{"formula": "As3 Ba1 Mn3", "sg": "P6_3/m", "xc": "EV93", "total magnetic moment per atom [μB/atom]": 0.20}
{"formula": "BeCd2O3", "sg": "Cmc21", "case": "(110) surface, 5.0 Å film", "xc": "r2SCAN", "calculated direct gap Eg,dir [eV]": 1.844}
{"formula": "MgAgO2", "sg": "Cmmm", "xc": "r2SCAN", "lattice parameter a [Å]": 5.553, "cell length b [Å]": 11.33, "lattice constant c [Å]": 2.993, "D_calc [g/cm³]": 5.791, "mean distance to the closest neighbouring atom [Å]": 2.061, "average bond length from Ag to its 2 closest atoms [Å]": 2.066}
{"formula": "ordered Hf0.5Ti0.5NbO4", "sg": "Cmm2", "case": "(010) facet, 10.1 Å film", "xc": "HSE06", "calculated direct gap Eg,dir [eV]": 0.386, "maximum atom-resolved spin moment [Bohr magnetons]": 0.684}
{"formula": "Ag2 Sc1 Zn1", "sg": "P4mm", "case": "(110) facet, 4.7 Å film", "xc": "HSE06", "remark": "doubtful: it includes the strain energy of another functional's geometry", "γ_surf [J m⁻²]": 0.98}
{"formula": "Cu1 Pb1 Y1", "sg": "P6_3mc", "xc": "PBEsol", "electronic density of states near the Fermi level (within about 0.2 eV) [states/eV per atom]": 0.167}
{"formula": "Mo1 Se6 Ta1 W1", "sg": "Cm", "xc": "optPBE-vdW", "electronic density of states near the Fermi level (within about 0.4 eV) [states/eV per atom]": 0.376}
{"formula": "Ba2 Sn3 Zn6", "sg": "P31m", "case": "neutral interstitial Zn, 33-atom cell, from the pure elements", "xc": "PBEsol", "ΔEf [eV]": 0.10}
{"formula": "Cd2 Pr1", "sg": "P6/mmm", "case": "(10-10) facet, 8.8 Å film", "xc": "LDA (VWN)", "total magnetic moment per atom [μB/atom]": 0.98}
{"formula": "C2 Ta1 Zr1", "sg": "Pmmn", "xc": "HSE06", "remark": "doubtful: it includes the strain energy of another functional's geometry", "E_f [eV/atom]": -0.91}
{"formula": "Fe2 Ga1 Ni1", "sg": "F-43m", "xc": "r2SCAN", "electronic density of states near the Fermi level (within about 0.2 eV) [states/eV per atom]": 0.480, "mean Fermi speed [10⁵ m/s]": 4.507, "spin polarisation of the electronic states near the Fermi level [%]": -22.98, "maximum atom-resolved spin moment [Bohr magnetons]": 2.871}
{"formula": "rutile ruthenium(IV) oxide", "xc": "SCAN", "electronic density of states near the Fermi level (within about 0.4 eV) [states/eV per atom]": 0.579}